{"formula": "orthorhombic gallium arsenate", "sg": "C222₁", "xc": "r²SCAN", "density [g/cm³]": 3.90, "energy above competing phases [meV/atom]": 13, "cohesive energy [eV/atom]": 4.43, "experiment": "GaAsO4 (hexagonal, P3121): density 4.2 g/cm³"}
{"formula": "tetragonal Ag1 Pb11 Sn4 Te16", "sg": "I4/mmm", "xc": "GGA-PBEsol", "bulk modulus [GPa]": 45}
{"formula": "orthorhombic tin telluride", "sg": "Pnma", "xc": "HSE06", "calculated band gap [eV]": 0.47, "experiment": "SnTe (Fm-3m): band gap 0.18 eV"}
{"formula": "tetragonal Ba1 Pd2 Zn2 (001)", "sg": "I4/mmm", "xc": "RPBE", "remark": "on (001), next to Ba and Pd", "barrier to splitting adsorbed O2 in RPBE [eV]": 0.225, "transition-state energy for splitting O2 in RPBE [eV]": -2.93, "energy of O2's fragments side by side in RPBE [eV]": -5.47}
{"formula": "rhombohedral indium gallium zinc oxide", "sg": "R3m", "xc": "HSE06", "formation energy [eV/atom]": -1.73}
{"formula": "monoclinic Ag1 Cs1 Te2", "sg": "C2/m", "xc": "r²SCAN", "density [g/cm³]": 5.40, "energy above competing phases [meV/atom]": 14, "cohesive energy [eV/atom]": 2.65}
{"formula": "tetragonal ordered W₀.₈Mo₀.₂ (321)", "sg": "I4/m", "xc": "r²SCAN", "work function [eV]": 4.17}
{"formula": "monoclinic Ba1 Cs1 Nb1 Se4", "sg": "P2₁/m", "xc": "r2SCAN+rVV10", "formation energy [eV/atom]": -1.55}